Calculated properties

amorphous InGaZnO4 with a low mass density of 5.53 g cm⁻³, In atom (neighbours O at 2.06, 2.14, 2.21 and 2.63 Å; H at 1.69 Å; nearest metal In at 3.17 Å; 1.69 Å from the defect) at an O vacancy holding two H (charge 0; as two H on metals; the missing O was bonded to 1 In, 1 Ga and 1 Zn; nearest metals Zn at 2.6 Å, In at 2.6 Å, Ga at 2.7 Å, Zn at 2.9 Å and Zn at 3.2 Å) | LAK on r2SCAN geometries (remark: such values missed their lab check, which had only other elements; a learned potential made the glass) | ¹¹⁵In C_Q -578 MHz | EFG asymmetry parameter η 0.21